| compound | functional | result |
|---|---|---|
| Al for Si in plane 2 (site 3, with 2 Ti and 4 Si as neighbours) at a contact of amorphous Ti0.50Si0.50 on Si, sample 14 | HSE06 + SOC | segregation energy from the bulk -1.94 eV; shift of the electron barrier 0.220 eV |
| B for Si in plane 3 (site 2, with 4 Si as neighbours) at a contact of amorphous Ti0.50Si0.50 on Si, sample 16 | HSE06 (our DFT code, unrelaxed, k points: 2) | segregation energy from the bulk -0.56 eV; shift of the electron barrier 0.437 eV |
| substitutional Ga on Si site 2 (1 Ti and 4 Si neighbors) in layer 2 of the a-Ti₀.₅₀Si₀.₅₀/Si interface (sample 7) | r2SCAN (our DFT code, on VASP's structure) | segregation energy from the bulk -0.81 eV; shift of the electron barrier 0.111 eV |
| sample 2 of Si₀.₅Ge₀.₅ contacted by amorphous Ti₀.₃₃(Si,Ge)0.67 with the Si atom at site 1 of plane 1 (adjacent to 2 Ge and 2 Si) replaced by B | r2SCAN (our DFT code, on VASP's structure) | segregation energy from the bulk 0.19 eV; shift of the electron barrier 0.226 eV |
| antimony incorporated in the film on the silicon site surrounded by 1 titanium and 3 silicon atoms (site 1) in sample 10 of silicon contacted with amorphous Ti₀.₅₀Si₀.₅₀ | r2SCAN (our DFT code, unrelaxed, k points: 4, spin orbit: False) | segregation energy from the bulk -0.69 eV; shift of the electron barrier -0.199 eV |
| Al-doped a-Ti₀.₃₃(Si,Ge)0.67/Si₀.₅Ge₀.₅ interface (sample 2, dopant on Si site 2 in layer 1, coordination 1 Ti + 2 Ge + 2 Si) | HSE06 + SOC | segregation energy from the bulk -0.54 eV; shift of the electron barrier 0.110 eV |
| substitutional Sn on Si site 2 (2 Ti and 2 Si neighbors) in layer 1 of the a-Ti₀.₅₀Si₀.₅₀/Si interface (sample 10) | r2SCAN (our DFT code, on VASP's structure, spin orbit: False) | segregation energy from the bulk -0.75 eV; shift of the electron barrier 0.002 eV |
| gallium in place of silicon on the film side of the interface between amorphous Ti₀.₅₀(Si,Ge)0.50 and the underlying Si₀.₅Ge₀.₅ (site 11, surrounded by 7 Ti and 2 Si, sample 7) | r2SCAN (VASP, relaxed) | segregation energy from the bulk -0.14 eV; shift of the electron barrier 0.031 eV; volume added by the dopant 1.99 Å³ |
| P for Si in plane 5 (site 1, with 4 Si as neighbours) at a contact of amorphous Ti0.33Si0.67 on Si, sample 1 | HSE06 (VASP, unrelaxed, k points: 2) | segregation energy from the bulk -0.47 eV; shift of the electron barrier -1.171 eV |
| P-doped a-Ti₀.₅₀(Si,Ge)0.50/Si₀.₅Ge₀.₅ junction (dopant in place of Ge at film site 3, adjacent to 1 Ti and 3 Ge, sample 11) | HSE06 + SOC | segregation energy from the bulk -1.25 eV; shift of the electron barrier -0.043 eV |
| Sn-doped a-Ni₀.₅₀Si₀.₅₀/Si contact (sample 2, dopant on Si site 3 in plane 3, with 4 Si neighbors) | HSE06 + SOC | segregation energy from the bulk 0 eV; shift of the electron barrier -0.004 eV |
| Sb for Si in plane 1 (site 1, with 4 Si as neighbours) at a contact of amorphous Ni0.50Si0.50 on Si, sample 3 | HSE06 + SOC | segregation energy from the bulk -1.19 eV; shift of the electron barrier -0.403 eV |
| In-doped a-Ti₀.₃₃(Si,Ge)0.67/Si₀.₅Ge₀.₅ interface (sample 2, dopant on Si site 2 in layer 1, coordination 1 Ti + 2 Ge + 2 Si) | HSE06 + SOC | segregation energy from the bulk -0.81 eV; shift of the electron barrier -0.01 eV |
| Se for Si in plane 3 (site 2, with 1 Ge and 3 Si as neighbours) at a contact of amorphous Ti0.33(Si,Ge)0.67 on Si0.5Ge0.5, sample 4 | r2SCAN (our DFT code, on VASP's structure, k points: 4) | segregation energy from the bulk -1.00 eV; shift of the electron barrier -0.160 eV |
| Sb in a void of the film (site 1, with 1 Ti, 4 Ge and 5 Si as neighbours) at a contact of amorphous Ti0.50(Si,Ge)0.50 on Si0.5Ge0.5, sample 14 | HSE06 + SOC | segregation energy from the bulk 1.50 eV; shift of the electron barrier 0.374 eV |
| carbon in place of germanium at site 11, coordinated to 6 Ti and 2 Si, inside the amorphous Ti₀.₅₀(Si,Ge)0.50 layer contacting the Si₀.₅Ge₀.₅ substrate (sample 10) | HSE06 (VASP, unrelaxed, k points: 2) | segregation energy from the bulk -0.1 eV; shift of the electron barrier 0.000 eV |
| Se-doped a-Pt₀.₅₀Si₀.₅₀/Si contact (sample 1, dopant on Si site 1 in plane 1, with 4 Si neighbors) | HSE06 + SOC | segregation energy from the bulk -1.68 eV; shift of the electron barrier -0.558 eV |